Computed values

[MACE-MPA-0 (machine-learned potential)] FeCo2Sn3 (Cmmm): formation energy per atom = -0.07 eV/atom
[optB88-vdW] Mo2S3Se (P21/m), +1% uniaxial deformation along [010] (remark: doubtful): effective mass of electrons = 0.83 m_e
[r2SCAN meta-GGA] Nb2MnCo3 (P63/mmc): crystallographic density Dx = 8.716 g/cm3, mean nearest-neighbour (NN) spacing = 2.493 Å, unit cell dimension a = 4.876 Å, unit-cell parameter c = 7.727 Å, ⟨d⟩ from the Mn site to its 6 NNs = 2.410 Å
[DFT (PBEsol)] Ti3VSi2Ge2 (Pmmm): mean atomic volume = 14.5 Å³ per atom